DFT results

When monoclinic Ga8LuGd7O24 (space group Cm) is calculated with HSE06, the calculated band gap with spin-orbit coupling is 5.69 eV. We ran r2SCANh on tetragonal Ta8Rh7InSr16O48 (space group I4/m) and found that its calculated band gap with spin-orbit coupling is 2.58 eV, its density is 7.37 g/cm³ and its energy above competing phases is 4 meV/atom. When Mg8Hg8Zn15BeSe32 (space group P-4) is calculated with HSEsol, the calculated band gap with spin-orbit coupling is 1.81 eV, the density is 5.63 g/cm³ and the energy above competing phases is 26 meV/atom. We ran r2SCANh on monoclinic Sn8MoO40S7 (space group C2) and found that its calculated band gap with spin-orbit coupling is 4.49 eV, its density is 4.21 g/cm³ and its energy above competing phases is 38 meV/atom. We ran HSE06 on tetragonal Ti8Ca7BaO24 (space group I-4m2) and found that its calculated band gap with spin-orbit coupling is 3.75 eV, its density is 4.34 g/cm³ and its energy above competing phases is 27 meV/atom. When monoclinic Nb12ScBi3O36 (space group Cm) is calculated with r2SCANh, the calculated band gap with spin-orbit coupling is 3.41 eV, the density is 6.04 g/cm³ and the energy above competing phases is 31 meV/atom. We ran r2SCANh on tetragonal Sn8ZrMg16Ge7P32 (space group I-4) and found that its calculated band gap with spin-orbit coupling is 2.15 eV, its density is 3.22 g/cm³ and its energy above competing phases is 32 meV/atom. When triclinic ZnCd8Mg3Te12 (space group P1) is calculated with HSEsol, the calculated band gap with spin-orbit coupling is 1.66 eV, the density is 5.36 g/cm³ and the energy above competing phases is 4 meV/atom. When Pb7ZnTi8O24 (space group Pm-3m) (gap: HSE06, wavelength: 589, thickness: 500) is calculated with HSE06 (with r2SCAN's spin-orbit coupling added), the calculated band gap with spin-orbit coupling is 2.34 eV and the calculated excess of the least direct gap over the band gap with spin-orbit coupling is 0.35 eV. We ran r2SCANh on tetragonal BeZn3Hg4Mg8S16 (space group I-4m2) and found that its calculated band gap with spin-orbit coupling is 2.84 eV, its density is 4.03 g/cm³ and its energy above competing phases is 35 meV/atom. When Ag18In9Al8BO36 (space group P-3m1) is calculated with r2SCANh, the calculated band gap with spin-orbit coupling is 1.83 eV, the density is 6.91 g/cm³ and the energy above competing phases is 174 meV/atom. We ran HSE06 (with r2SCAN's spin-orbit coupling added) on monoclinic HgAg2GeSe2S2 (space group C2) (gap: HSE06, wavelength: 589, thickness: 500) and found that its calculated band gap with spin-orbit coupling is 1.06 eV and its calculated excess of the least direct gap over the band gap with spin-orbit coupling is 0.00 eV. We ran HSE06 on In8SbAs7 (space group F-43m) and found that its calculated band gap with spin-orbit coupling is 0.00 eV. When triclinic Sb7PF40 (space group P-1) is calculated with HSE06, the calculated band gap with spin-orbit coupling is 5.89 eV. When tetragonal Ga16Bi7AsS32 (space group I4) is calculated with r2SCANh, the calculated band gap with spin-orbit coupling is 2.49 eV, the density is 4.44 g/cm³ and the energy above competing phases is 10 meV/atom. We ran r2SCANh on monoclinic Zn4Cd4Mg8SeS15 (space group Cm) and found that its calculated band gap with spin-orbit coupling is 3.39 eV, its density is 3.36 g/cm³ and its energy above competing phases is 29 meV/atom. We ran B3LYP on tetragonal Be16Zn15CaSe32 (space group I-4) and found that its calculated band gap with spin-orbit coupling is 3.54 eV, its density is 4.58 g/cm³ and its energy above competing phases is 37 meV/atom. We ran r2SCANh on rhombohedral In15BiCa8O32 (space group R-3m) and found that its calculated band gap with spin-orbit coupling is 2.46 eV, its density is 5.72 g/cm³ and its energy above competing phases is 30 meV/atom. When rhombohedral TaBi15Ba24O64 (space group R3m) is calculated with HSE06, the calculated band gap with spin-orbit coupling is 3.02 eV. When monoclinic Pt8TlNa15H16F64 (space group C2) is calculated with HSE06, the calculated band gap with spin-orbit coupling is 3.69 eV. When triclinic Al31InC16Se8S8 (space group P1) is calculated with r2SCANh, the calculated band gap with spin-orbit coupling is 2.37 eV, the density is 3.32 g/cm³ and the energy above competing phases is 25 meV/atom. When monoclinic Bi31LuCa16O64 (space group Cm) is calculated with HSE06, the calculated band gap with spin-orbit coupling is 2.82 eV. We ran HSEsol on triclinic BeCd15Mg8Se16S8 (space group P1) and found that its calculated band gap with spin-orbit coupling is 2.35 eV, its density is 4.64 g/cm³ and its energy above competing phases is 53 meV/atom. When triclinic Ni7CdBa8F32 (space group P1) is calculated with r2SCAN+U, the calculated band gap with spin-orbit coupling is 4.97 eV. When rhombohedral MoW15Sc16N48 (space group R3) is calculated with r2SCANh, the calculated band gap with spin-orbit coupling is 2.33 eV, the density is 7.66 g/cm³ and the energy above competing phases is 67 meV/atom. We ran r2SCANh on rhombohedral ordered SnSe0.0625S1.9375 (space group R3m) and found that its calculated band gap with spin-orbit coupling is 2.04 eV, its density is 4.36 g/cm³ and its energy above competing phases is 5 meV/atom. When monoclinic In31SbTe32S16 (space group Cm) is calculated with HSEsol, the calculated band gap with spin-orbit coupling is 1.33 eV, the density is 5.33 g/cm³ and the energy above competing phases is 52 meV/atom. When monoclinic W8Mg15PbO40 (space group Cm) is calculated with r2SCANh, the calculated band gap with spin-orbit coupling is 2.62 eV, the density is 5.70 g/cm³ and the energy above competing phases is 95 meV/atom. When tetragonal Cd7Hg16Mg8GeS32 (space group I-42m) is calculated with HSEsol, the calculated band gap with spin-orbit coupling is 0.96 eV, the density is 5.66 g/cm³ and the energy above competing phases is 40 meV/atom. When rhombohedral Ni8Sn7GeB16O48 (space group R-3) is calculated with r2SCAN+U, the calculated band gap with spin-orbit coupling is 4.19 eV. We ran HSE06 on Bi(NS2)8(AsF6)7F6 (space group C2/m) and found that its calculated band gap with spin-orbit coupling is 2.83 eV. We ran r2SCANh on triclinic Sn7Be8SiAs12P4 (space group P1) and found that its calculated band gap with spin-orbit coupling is 1.39 eV, its density is 4.81 g/cm³ and its energy above competing phases is 22 meV/atom.